Computed values

B3LYP-D4/C-PCM predicts that Ti–O bond cleavage by HF in the titanium silicate cluster model Ti(OH)<sub>3</sub>-OSi(OH)<sub>3</sub> in aqueous solution (3 extra explicit H2O, [etchant] = 1 M, incoming ligand coordinates to the metal first) (remark: this method missed its lab check; the metal has fewer neighbors than in many solids, so may react far more easily than its film; the metal may hold too few waters; ωB97M-V's barriers on metals are below measured ones; forms with a further bridge, which can be much lower, were left out) has a ΔG at 25 °C from the lower to the upper of the two points defining the ωB97M-V barrier of 36.0 kJ mol⁻¹.
B3LYP-D4/C-PCM predicts that H<sub>2</sub>SO<sub>4</sub>-facilitated water attack on cluster-modeled SiO<sub>2</sub> (Si(OH)<sub>3</sub>-OSiH<sub>3</sub>) with Si-O bond rupture in an aqueous medium (associative reaction path, 1 M etchant as a preformed complex, 3 added explicit waters) (remark: this method missed its lab check) has a ΔG at 25 °C from the lower to the upper of the two points defining the ωB97M-V barrier of 76.6 kJ mol⁻¹.
B3LYP-D4/C-PCM predicts that the aqueous cleavage of the Si-O bond of Si(OH)2F-OSiH3 (a cluster model of SiO2) by water (helped by H2PO4⁻) (3 further explicit waters, etchant at 1 mol/L, associative path) (remark: this method missed its lab check) has a ΔG at 25 °C from the lower to the upper of the two points defining the ωB97M-V barrier of 56.9 kJ mol⁻¹.
B3LYP-D4/C-PCM predicts that the H<sub>2</sub>SO<sub>5</sub>-induced oxidation in water of the Ge–Si linkage in a Ge(SiH<sub>3</sub>)(OH)<sub>2</sub>–SiH<sub>3</sub> cluster representing SiGe (extra explicit H2O: 3, etchant: 1 M and preassociated, oxidation: multistep) (remark: this method missed its lab check; a lower path may exist; ωB97M-V's barriers for Ge and SiGe are far above those from measured etch rates) has a ΔG at 25 °C from the lower to the upper of the two points defining the ωB97M-V barrier of 69.3 kJ mol⁻¹.
B3LYP-D4/C-PCM predicts that the aqueous oxidation of the Ge-Si bond of Ge(OSiH3)3-SiH3 (a cluster model of SiGe under its native oxide) by HO2⁻ (3 further explicit waters, etchant at 1 mol/L, multistep oxidation) (remark: this method missed its lab check; another path, with a much lower barrier, may be taken instead; ωB97M-V's barriers for Ge and SiGe are far above those from measured etch rates) has a ΔG at 25 °C from the lower to the upper of the two points defining the ωB97M-V barrier of 36.7 kJ mol⁻¹.
B3LYP-D4/C-PCM gives the aqueous cleavage of the Si-O bond of Si(OSiH3)2F-OSiH3 (a cluster model of SiO2) by NH3 (3 further explicit waters, etchant at 1 mol/L, associative path) (remark: this method missed its lab check) a ΔG at 25 °C from the lower to the upper of the two points defining the ωB97M-V barrier of 91.4 kJ mol⁻¹.
B3LYP-D4/C-PCM gives the aqueous-phase hydrolysis of the Ga-As linkage by H<sub>3</sub>O⁺ in the Ga(OH)<sub>2</sub>(H<sub>2</sub>O)-AsH<sub>2</sub> cluster representing GaAs (2 additional explicit water molecules, 1 M etchant, hydrolysis) (remark: this method missed its lab check; the metal has fewer neighbors than in many solids, so may react far more easily than its film; the metal may hold too few waters; ωB97M-V's barriers on metals are below measured ones) a ΔG at 25 °C from the lower to the upper of the two points defining the ωB97M-V barrier of 67.5 kJ mol⁻¹.
B3LYP-D4/C-PCM predicts that the aqueous cleavage of the Si-Cl bond of Si(SiH3)3-Cl (a cluster model of silicon after a halogen's etch) by NH3 (3 further explicit waters, etchant at 1 mol/L, associative path) (remark: this method missed its lab check; rough, as its top isn't a saddle) has a ΔG at 25 °C from the lower to the upper of the two points defining the ωB97M-V barrier of 45.5 kJ mol⁻¹.